First-principles data

| formula | symmetry | theory | remark | net spin moment [μB/atom] |
|---|---|---|---|---|
| orthorhombic AgAuSe | Cmcm | r2SCANh | - | 0.00 |
| RbCuSe4 | P212121 | r2SCAN | - | 0.00 |
| cubic magnesium sulphide | F-43m | r2SCAN | - | 0.00 |
| hexagonal AlC3Hf4 | P6_3/mmc | r2SCAN | - | 0.00 |
| monoclinic O4RuZn | P2/c | r2SCAN | - | 0.00 |
| monoclinic Cu16O24Sr7Zn | Cm | r2SCANh | - | 0.00 |
| orthorhombic Au2Bi2Ca3 | Cmmm | r2SCAN+rVV10 | - | 0.00 |
| monoclinic AsP3Si2Zn2 | C2 | r2SCAN | - | 0.00 |
| monoclinic CClTh | C2/m | r2SCAN+rVV10 | - | 0.00 |
| SrPb15Zr16O48 | Imm2 | HSE06 | - | 0.00 |
| orthorhombic In11MgO48W12 | Amm2 | r2SCAN+U | the magnetic order is undecided | 0.01 |
| Sc3GeN2 | P63/mmc | r2SCAN+rVV10 | - | 0.00 |
| triclinic Fe2(C2O4)(HPO4)2·2H2O | P-1 | r2SCAN+rVV10 | - | 0.00 |
| Bi2SeS5 | Cmcm | r2SCAN+rVV10 | - | 0.00 |
| ScMo | Pmma | r2SCAN | - | 0.00 |
| monoclinic O32VY15 | Cm | r2SCAN | the magnetic order is undecided | 0.04 |